Simulation summary

formula & case & theory & remark & result \\
\hline
SiCl3N(CH3)2 adsorbed on Si-terminated ZrSi2(021) (axes c < a < b) & - & optB88-vdW//rev-vdW-DF2 & the same calculation in rev-vdW-DF2 missed its lab check & binding energy to the surface (negative if bound) -0.81 eV; ΔE$_f$ (references: CH$_4$(g), NH$_3$(g), SiH$_4$(g), HCl(g), H$_2$(g)) -2.03 eV \\
(0001) surface of In$_{0.25}$Ga$_{0.75}$N, hydrogen-terminated away from the reaction site & reaction Mg(C5H5)2(g) + NH2* → NH(MgC5H5)* + C5H6(g) (exchange with a surface group; the two bonds swap partners) at a surface Ga atom, three out of four top-layer atoms carry H, as does an Ga next to the site, 1.11 nm² simulation cell & RPBE//r2SCAN+rVV10 & not checked against measurements; a barrierless path may exist; a higher saddle may lie on the way; one random arrangement of the alloy; the saddle covers only a later part of the step & activation barrier relative to an intermediate 1.23 eV; ΔE‡ measured from the infinitely separated reactants 1.02 eV; ΔE‡_rev (referenced to an intermediate) 0.88 eV; overall kinetic barrier for reaction and desorption (largest cumulative climb between any state and a later one) 1.23 eV \\
w-AlN & Si$_{\mathrm{N}}$, direction-averaged, q = -1, n$_{def}$ = 1e20 cm⁻³, carrier-phonon scattering not included & PBEsol (partly with r2SCAN force constants) + T-matrix and Boltzmann transport & the same calculation in r2SCAN missed its lab check on dopants that give free carriers; the defect's scattering is probably a little low; the change in the bonds probably reaches beyond the atoms calculated & lattice thermal conductivity at room temperature with defect scattering from force-constant changes only 130 W m-1 K-1 \\
H interstitial near the amorphous HfO$_2$/amorphous In$_3$GaZn$_2$O$_8$ interface & host a-In$_3$GaZn$_2$O$_8$, depth from interface 2: 7.0 Å, bonded neighbors: 1 O at q = +1, 2 In at q = -1 & HSE & one site in one model; one charge is only metastable; the glass itself may hold the carrier; its depth differs with its charge; this method missed its lab check; includes rebonding & 1D configuration coordinate offset ΔQ, charge states +1/-1 13.4 amu^½ Å \\